DFT results

When MgP2 [Cmce, no. 64] is calculated with HSE06, the calculated energy gap is 1.30 eV.